Calculated properties

| Formula | Symmetry | Functional | Magnetic moment [μB per atom] |
|---|---|---|---|
| ScSbS3 | R3m | r²SCAN+rVV10 | 0.00 |
| intermetallic Sr2Pd | Pnma | r2SCAN | 0.00 |
| tungsten molybdenum telluride (WMoTe4) | Pmma | r2SCAN | 0.00 |
| tin niobate | Pmm2 | r2SCAN | 0.00 |
| Y3O4Br | Cmcm | r2SCAN | 0.00 |
| Cu4S5 | R3m | r²SCAN+rVV10 | 0.00 |
| lutetium sesquioxide | R-3c | r2SCAN | 0.00 |
| indium tin oxide (In3SnO6) | R-3 | r²SCAN+rVV10 | 0.00 |
| intermetallic Ni4Zn3Al | Im-3m | r2SCAN | 0.00 |